Calculated properties

Calculations on Cl substituting for Se in Mo2SeTe3 (P-6m2) (1 in 6) with DFT (LDA) (remark: doubtful) yield a net spin moment of the cell of 0.306 μB and a largest spin moment on one atom of 0.072 μB.
Calculations on neutral antisite As on the In sublattice (AsIn) (next to 1 As and 3 P) in In₂Ga₃PAs₄ (Cm, No. 8) (30-atom supercell) with DFT-PBE (remark: doubtful) yield a net spin moment of the cell of 0.041 μB.
With DFT-PBEsol, we obtain for a neutral O vacancy (2-fold site) in ZnWO4 (P2/c) (24-atom cell) (remark: doubtful) a net spin moment of the cell of 1.968 μB.
With DFT-PBE, we obtain for neutral antisite Te on the In sublattice (TeIn) in InGa₃TeSe₃ (P3m1, No. 156) (biaxially strained by -0.75% in the (0001) plane (ordered-cell indices), supercell of 32 atoms) (remark: doubtful: the moment doesn't fit the electron count, so bands are partly filled on this k-mesh) a net spin moment of the cell of 0.777 μB and a largest spin moment on one atom of 0.153 μB.